Simulation summary

Ni<sub>3</sub>Al (Pm-3m, No. 221), randomly located nickel vacancy defects (V_Ni), 8% Ni-site defects, equivalent to 5.8 in every 100 lattice sites, spins initialized ferromagnetically by r2SCAN on PBEsol geometries (remark: any ferromagnetism of this host is weak, and may not be real; this functional tends to overestimate metals' moments) => mean size of an atom's magnetic moment 0.21 μB, largest size of an atom's magnetic moment 0.39 μB
NiAl (Pm-3m, No. 221), Nb randomly substituted for Al, 6% Al-site defects, equivalent to 2.8 in every 100 lattice sites, spins initialized ferromagnetically by r2SCAN on PBEsol geometries (remark: this functional tends to overestimate metals' moments) => mean size of an atom's magnetic moment 0.00 μB, largest size of an atom's magnetic moment 0.34 μB